Computed values

| compound | case | functional | remark | intrinsic-atomic-orbital (IAO) charge of N (ground state) [e] |
|---|---|---|---|---|
| SiO₂ film on the Si(001) substrate | added N atom (bonded to 2 H at 1.01 Å and 1 Si at 1.71 Å; 2.7 Å into the amorphous SiO2 from the interface) at a Si dangling bond (backed by three O) with added NH2 (charge 0; 2.7 Å into the amorphous SiO2 from the interface) in a stack | DFT-HSE06 | one small model of the interface | -0.97 |
| Si3N4 on the polar faces of Al0.25Ga0.75N | N atom (bonded to 3 Si at 1.69 to 1.76 Å; 1.6 Å into the amorphous Si3N4 from the interface at the N face (000-1) of Al0.25Ga0.75N) in a stack | DFT-HSE06 | one small model of the interface | -1.09 |
| Si₃N₄/GaN (polar faces) | N atom (bonded to 2 Si at 1.74 to 1.76 Å and 1 Ga at 1.90 Å; 3.0 Å from the defect's centre; 1.1 Å into the amorphous Si3N4 from the interface at the Ga face (0001) of GaN) at an N vacancy (charge +1; 1.4 Å into the GaN from the interface at the Ga face (0001) of GaN) in a stack | DFT-HSE06 | one small model of the interface | -1.04 |
| Si₃N₄ film on the Si(001) substrate | N atom (bonded to 2 Si at 1.64 to 1.68 Å with an angle of 130°; 0.2 Å into the amorphous Si3N4 from the interface) in a stack | DFT-HSE06 | one small model of the interface | -1.14 |
| SiO₂/GaN (polar faces) | N atom (bonded to 4 Ga at 1.89 to 2.17 Å; 1.9 Å from the defect's centre; 1.2 Å into the GaN from the interface at the Ga face (0001) of GaN) at a Ga dangling bond (backed by three N) (charge +1; 1.1 Å into the GaN from the interface at the Ga face (0001) of GaN) in a stack | DFT-HSE06 | one small model of the interface | -0.82 |
| HfO₂/GaN(0001) | N atom (bonded to 1 H at 1.01 Å and 3 Ga at 1.95 to 1.98 Å; 1.1 Å into the GaN from the interface at the N face (000-1) of GaN) in a stack | DFT-HSE06 | one small model of the interface | -0.82 |
| SiO₂ on the (001) surface of Si₀.₅Ge₀.₅ constrained in plane to the silicon lattice | added N atom (bonded to 2 Si at 1.63 Å with an angle of 140°; 0.1 Å into the Si0.5Ge0.5 from the interface) at an O vacancy with added N (charge -1; 0.1 Å into the Si0.5Ge0.5 from the interface) in a stack | DFT-HSE06 | one small model of the interface; the alloy is an ordered stand-in; includes a wider rearrangement of the stack; atoms move off their sites | -1.15 |
| Al₀.₅Ga₀.₅N grown pseudomorphically on GaN(0001) | N atom (bonded to 4 Ga at 1.94 to 1.96 Å; 6.1 Å into the GaN from the interface at the N face (000-1) of GaN) in a stack | DFT-HSE06 | one small model of the interface; the alloy is an ordered stand-in | -0.85 |
| bilayer of a-Al₂O₃ on top of a-InGaZnO₄ | added N atom (bonded to 1 O at 1.21 Å, 1 Ga at 2.05 Å and 1 In at 2.33 Å; 2.7 Å into the amorphous InGaZnO4 from the interface) at an O vacancy with added N (charge +3; spin moment 2 μB; 2.7 Å into the amorphous InGaZnO4 from the interface) in a stack | DFT-HSE06 | one small model of the interface; includes a wider rearrangement of the stack; atoms move off their sites | -0.15 |
| SiO2 on Si3N4 (model 2) | N atom (bonded to 3 Si at 1.73 to 1.78 Å; 6.6 Å into the amorphous Si3N4 from the interface) in a stack | DFT-HSE06 | one small model of the interface | -1.14 |
| SiO₂/Al₀.₂₅Ga₀.₇₅N (polar faces) | N atom (bonded to 1 H at 1.02 Å, 2 Al at 1.90 Å and 1 Ga at 1.95 Å; 0.9 Å into the Al0.25Ga0.75N from the interface at the N face (000-1) of Al0.25Ga0.75N) in a stack | DFT-HSE06 | one small model of the interface | -0.94 |
| bilayer of a-Al₂O₃ on top of a-Si₃N₄ | N atom (bonded to 3 Si at 1.67 to 1.74 Å; 5.7 Å into the amorphous Si3N4 from the interface) in a stack | DFT-HSE06 | one small model of the interface | -1.13 |
| Al₀.₂₅Ga₀.₇₅N grown pseudomorphically on GaN(0001) | N atom (bonded to 4 Ga at 1.94 to 1.96 Å; 6.2 Å into the GaN from the interface at the N face (000-1) of GaN) in a stack | DFT-HSE06 | one small model of the interface; the alloy is an ordered stand-in | -0.85 |
| bilayer of a-Al₂O₃ on top of a-In₃GaZn₂O₈ | added N atom (bonded to 3 Al at 1.87 to 1.96 Å; 5.3 Å into the amorphous Al2O3 from the interface) at an O vacancy with added N (charge 0; spin moment 1 μB; 5.3 Å into the amorphous Al2O3 from the interface) in a stack | DFT-HSE06 | one small model of the interface | -0.77 |
| Si4O5N2 on Si(001) | N atom (bonded to 3 Si at 1.73 to 1.77 Å; 4.1 Å into the amorphous Si4O5N2 from the interface) in a stack | DFT-HSE06 | one small model of the interface | -1.14 |